DFT results

- alpha-quartz silica (space group P3₂21), sulfur–sulfur complex (S_{O}–S_{O}), charge +1, spin 1/2, about C2 symmetry, nucleus: S with 2 Si at 2.13 to 2.15 Å, part of the defect and with the most spin, mean of 2 alike: HSE06 quadrupole coupling eQVzz/h of ³³S 15.2 MHz, field-gradient asymmetry η 0.65, net spin on the atom (in its Voronoi cell) 0.441 electrons, net s spin on the atom (in its PAW sphere) 0.019 electrons, net p spin on the atom (in its PAW sphere) 0.285 electrons, net d spin on the atom (in its PAW sphere) 0.003 electrons